Calculated properties

When Co2In2SnBi [Cm] is calculated with PBEsol+DMFT, the largest lasting magnetic moment of any d shell in the paramagnetic regime is 0.241 Bohr magnetons, the maximum instantaneous local moment of a d shell is 1.367 Bohr magnetons and the effective mass enhancement is 1.379.
We ran HSE06+D3(BJ) on a nanosheet of TiSn2Pt2Se10 [C2/m] (1 layer thick) and found that its calculated direct band gap is 1.198 eV.
When the v_{Au}^× defect (next to 6 Au, 4 Fr and 4 Rb) in FrRb2Au3 [P4/mmm] (24 atoms per supercell, pure elements as reference) is calculated with PET-MAD-S 1.6 (machine-learned potential), the formation energy is 0.06 eV.
We ran DFT-r2SCAN on Bi substituting for Sn in Mg7InSn2 [I4/mmm] (10% Bi) and found that its lattice constant a is 4.815 Å, its cell parameter along the c axis is 21.19 Å, its ⟨d⟩ from the doped site to its 8 NNs is 3.039 Å and its lattice volume change on a per-atom basis is 0.845 %.
When ordered Sr0.5Ca2.5Ga2P4 [C2] is calculated with TPSSh, the calculated band gap is 1.59 eV.
When Sc substituting for Ta (site 1 of 3) in Ta6MoC7 [C2/m] (1 in 18) is calculated with TM (remark: doubtful: it includes the strain energy of another functional's geometry), the substitution energy is -0.75 eV.
When a neutral H interstitial in CsNaPbF6 [P312] (27-atom cell, from the pure elements) is calculated with DFT-r2SCAN, the formation energy is -0.10 eV.
We ran DFT-PBEsol on a neutral Ge vacancy (site 1 of 3) in La2Cu3PtGe4 [P-4m2] (30-atom cell, from the pure elements) and found that its formation energy is 1.47 eV.